Simulation summary

Calculations on V<sub>Ti</sub><sup>×</sup> (next to 12 Re and 4 Ti) in χ-phase Re<sub>24</sub>Ti<sub>5</sub> (29-atom host supercell, Re-rich regime) with PET-MAD-S 1.6 (machine-learned potential) yield a formation energy of 3.5 eV. With DFT-r2SCAN, we obtain for BaHf2O6Sr [Cmmm] a density of 7.980 g cm⁻³, a mean nearest-neighbour distance of 2.217 Å, an a-axis lattice constant of 8.239 Å, a lattice parameter b of 8.270 Å, a c of 4.140 Å and an average distance from Hf to its 6 nearest neighbors of 2.070 Å. With MACE-MPA-0+D3(BJ) (machine-learned potential), we obtain for cubic Ti<sub>4</sub>Ni<sub>4</sub>SiGe<sub>3</sub> [P-43m, No. 215] a VRH shear modulus G of 72.38 GPa, a polycrystalline Young's modulus (Hill) of 187.3 GPa, a highest phonon frequency at q = 0 for the cell used in the calculation of 368.6 1/cm, a formation energy referenced to the F-43m phases of TiNiSi and TiNiGe of -1.084 meV/atom, a Voigt-Reuss-Hill Poisson ratio ν<sub>VRH</sub> of 0.294 and a longitudinal sound velocity v<sub>l</sub> (polycrystalline) of 6.202 km/s. Calculations on V<sub>N</sub><sup>×</sup> (site 3 of 4) in monoclinic AlBN<sub>2</sub> [Cm, No. 8] (biaxially strained by -0.5% in the (001) plane (ordered-cell indices), supercell of 32 atoms) with RPBE yield a net spin magnetization integrated over the cell of 1 μ_B and a maximum local spin moment of 0.233 μ_B. With PBEsol+D3(BJ), we obtain for monoclinic Ag<sub>2</sub>CuSn [P2<sub>1</sub>/m, No. 11] (remark: doubtful: it includes the strain energy of another functional's geometry) a formation energy from the elements of 0.0 eV atom⁻¹. With DFT-PBE, we obtain for a neutral O interstitial in Ge2InSbTe5 [P3m1] (36-atom cell, from the pure elements) (remark: doubtful: it includes the strain energy of another functional's geometry) a formation energy of -0.8 eV. Calculations on NaCl-type ScP(001) surface (slab thickness = 10.6 Å) with DFT-PBE yield a mean nearest-neighbour distance of 2.617 Å, a vertical distance between the film's topmost and bottommost nuclei of 8.134 Å and a shortest interatomic distance of 2.576 Å. Calculations on P<sub>O</sub> (3-fold site) in monoclinic SrAg<sub>4</sub>PbO<sub>4</sub> [C2, No. 5] (substituted fraction x = 1/12) with r2SCAN+rVV10 yield a calculated maximum bandgap in the neighbourhood of the Fermi energy of 0.802 eV and a calculated E<sub>LUMO</sub> − E<sub>HOMO</sub> of 0.514 eV. Calculations on rhombohedral NaMoO<sub>2</sub>(11-20) surface [R-3m, No. 166] (slab thickness = 5.7 Å) with DFT-PBEsol yield a specific surface energy of 1.0 J/m^2. Calculations on the (100) surface of SiGe [I-4m2] (3.9 Å film, hydrogen-capped) with DFT-r2SCAN yield an ionization energy of 5.1 eV. With DFT-r2SCAN, we obtain for the (100) surface of ScPdZn [Cmcm] (4.3 Å film) a workfunction of 4.0 eV. Calculations on GeSi7 [P-4m2] (under -3% of biaxial strain in the (001) plane) with DFT-PBE yield a calculated maximum bandgap in the neighbourhood of the Fermi energy of 0.232 eV and a calculated E<sub>LUMO</sub> − E<sub>HOMO</sub> of 0.232 eV. Calculations on In substituting for Nb in NbTa3O8 [P4/mmm] (1 in 4) with DFT-r2SCAN yield a DOS within ~0.4 eV of E<sub>F</sub> of 0.312 states/eV per atom. Calculations on rhombohedral InCu<sub>3</sub>O<sub>2</sub>(0001) surface [R-3m, No. 166] (slab thickness = 9.7 Å) with DFT-PBEsol yield a mean nearest-neighbour distance of 1.916 Å, a vertical distance between the film's topmost and bottommost nuclei of 7.917 Å and a shortest interatomic distance of 1.815 Å. With PET-OMat-S (machine-learned potential), we obtain for orthorhombic Ir<sub>2</sub>Co(100) surface [Immm, No. 71] (slab thickness = 5.3 Å) a specific surface energy of 2.7 J/m^2. Calculations on the (010) surface of MgGeAs2 [Pna21] (12.6 Å film) with DFT-PBEsol yield a CBM depth below vacuum of 4.2 eV.